{"formula": "Ba4CrCuF12", "sg": "C2/m", "xc": "PET-OMat-S (machine-learned potential)", "ω_max(Γ) of the simulation cell [cm⁻¹]": 548.2}
{"formula": "PtPdSn4", "sg": "P4/mmm", "case": "neutral Pd interstitial, 24-atom cell", "xc": "LAK", "electronic DOS in a window of about ±0.4 eV centered on the Fermi energy [states/eV per atom]": 0.348}
{"formula": "BaSrHfS4", "sg": "Cmmm", "xc": "DFT (PBEsol)", "V/N [Å³/atom]": 25.9}
{"formula": "BaAg4Zn4", "sg": "I4/m", "case": "(0 0 1) facet, slab thickness = 9.1 Å", "xc": "DFT (PBEsol)", "surface energy γ [J m-2]": 0.91}
{"formula": "V5MoMn4", "sg": "P4/mmm", "case": "(1 1 0) facet, slab thickness = 8.1 Å", "xc": "DFT (r2SCAN)", "mean nearest-neighbor separation [Å]": 2.403, "geometric slab thickness excluding atomic radii [Å]": 6.553, "shortest nearest-neighbor distance [Å]": 2.313}
{"formula": "La4In2O", "sg": "I4/mmm", "xc": "MACE-MPA-0 (machine-learned potential)", "incompressibility [GPa]": 52}
{"formula": "MnNi2", "sg": "I41/amd", "case": "(0 0 1) facet, slab thickness = 10.8 Å", "xc": "HSEsol", "electronic DOS in a window of about ±0.2 eV centered on the Fermi energy [states/eV per atom]": 0.205, "spin polarisation near the Fermi level [%]": 9.11, "maximum atom-resolved spin moment [Bohr magnetons]": 4.113}
{"formula": "TaNi4P2", "sg": "P42/mnm", "case": "(0 0 1) facet, slab thickness = 3.5 Å", "xc": "DFT (r2SCAN)", "electronic DOS in a window of about ±0.2 eV centered on the Fermi energy [states/eV per atom]": 0.794}
{"formula": "Zr2AgIn", "sg": "P4/mmm", "xc": "DFT (r2SCAN)", "electronic DOS in a window of about ±0.4 eV centered on the Fermi energy [states/eV per atom]": 0.762}
{"formula": "Cu3AsS4", "sg": "Pmn21", "case": "P substitutional on S (P_S) (site 2 of 3), 1 of 16 replaced", "xc": "hybrid DFT (HSE06)", "remark": "doubtful: it includes the strain energy of another functional's geometry", "energy of substitution [eV]": 1.52}
{"formula": "Rb4PtAs2", "sg": "R-3m", "case": "Te substitutional on As (Te_As), 1 of 8 replaced", "xc": "DFT (PBEsol)", "electronic DOS in a window of about ±0.4 eV centered on the Fermi energy [states/eV per atom]": 0.667}
{"formula": "GeSb4Se7", "sg": "P-3m1", "case": "Te substituting for Se (site 3 of 4), 1 in 28", "xc": "hybrid DFT (HSE06)", "theoretical maximum bandgap in the neighbourhood of the Fermi energy [eV]": 0.383, "theoretical occupied-unoccupied gap [eV]": 0.383}